DFT results

CdZn7P16 (C2); G0W0@r2SCAN; computed Eg^G₀W₀: 2.15 eV
BaBeO2 (Cmce); G0W0@r2SCAN; computed Eg^G₀W₀: 6.44 eV
ζ-diniobium pentoxide; G0W0@r2SCAN; computed Eg^G₀W₀: 4.08 eV [experiment: Nb2O5 (phase not stated): band gap 3.4 eV (n-type)]
BiZn7O3F13 (P-1); G0W0@r2SCAN; computed Eg^G₀W₀: 2.85 eV
Pt2Br3F5 (P21), atoms: as cut; G0W0@r2SCAN; computed Eg^G₀W₀: 2.80 eV
zinc-blende gallium monophosphide; G0W0@r2SCAN; computed Eg^G₀W₀: 2.40 eV [experiment: band gap 2.2 eV (zincblende, 300 K)]
alpha-diantimony tritelluride; G0W0@r2SCAN; computed Eg^G₀W₀: 0.50 eV [experiment: band gap 0.3 eV (rhombohedral)]
rhombohedral lanthanum aluminium oxide (R-3c); G0W0@r2SCAN; computed Eg^G₀W₀: 6.01 eV [experiment: band gap 5.6 eV (perovskite)]
Bi2V2WMoO14 (P-1); G0W0@r2SCAN; computed Eg^G₀W₀: 3.23 eV
KAl4O2N3 (P-4m2); G0W0@r2SCAN; computed Eg^G₀W₀: 6.22 eV
Bi6NbO8Cl7 (P21/m); G0W0@r2SCAN; computed Eg^G₀W₀: 3.31 eV
BiMoO4Cl (C2/m); G0W0@r2SCAN; computed Eg^G₀W₀: 2.68 eV
Li2MgB4C4 (C2/m); G0W0@r2SCAN; computed Eg^G₀W₀: 1.94 eV
Pr4PdO7 (C2/m); G0W0@r2SCAN (remark: 4f levels left out); computed Eg^G₀W₀: 2.21 eV
LaAcN2 (Pna21); G0W0@r2SCAN; computed Eg^G₀W₀: 1.58 eV
Mg3HfBe2B26 (P-1); G0W0@r2SCAN; computed Eg^G₀W₀: 1.09 eV